At the HSE06 on r2SCAN geometries level, an O atom (bonded to 2 In and 1 Zn; 3.71 Å from the defect) at an O vacancy (charge +2; the missing O was bonded to 2 In and 1 Zn; nearest metals Zn at 2.3 Å, In at 2.3 Å, In at 2.8 Å, In at 3.1 Å and In at 3.2 Å) in amorphous 2:1:3 indium-gallium-zinc oxide (remark: such values missed their lab check; a learned potential made the glass) shows an oxygen-17 quadrupolar coupling C_Q of 4.18 MHz. According to r2SCAN with semicore states, an O atom (bonded to 4 In and 1 Zn at 2.14 to 2.57 Å) in amorphous 5:1:3 indium-gallium-zinc oxide (melt-quench model no. 6, without defects) (remark: such values missed their lab check; a learned potential made the glass) has an oxygen-17 quadrupolar coupling C_Q of -2.28 MHz. At the HSE06 on r2SCAN geometries level, an O atom (bonded to 1 In and 2 Ga; 2.55 Å from the defect) at an O vacancy with one H 5.5 Å away (charge +1; as H on metal; the missing O was bonded to 1 In and 2 Ga; the metals nearest to the vacant site are Ga at 1.8 Å, Ga at 2.1 Å, In at 2.3 Å, Ga at 2.8 Å and Ga at 3.3 Å) in amorphous In-Ga-Zn oxide (In:Ga:Zn = 2:3:1) (remark: such values missed their lab check; a learned potential made the glass) shows an oxygen-17 quadrupolar coupling C_Q of -3.99 MHz. At the LAK on r2SCAN geometries level, an O atom (bonded to 2 In and 1 Ga; 2.90 Å from the defect) at an O vacancy holding two H (charge +2; as one H on metal and a hydroxyl; the missing O was bonded to 2 In and 2 Zn; nearest metals In at 2.1 Å, In at 2.1 Å, Zn at 2.2 Å, Zn at 2.5 Å and Ga at 3.4 Å) in non-crystalline InGaZnO4 formed by cooling at 3 kelvin per picosecond (remark: such values missed their lab check; a learned potential made the glass) shows an oxygen-17 quadrupolar coupling C_Q of 4.68 MHz.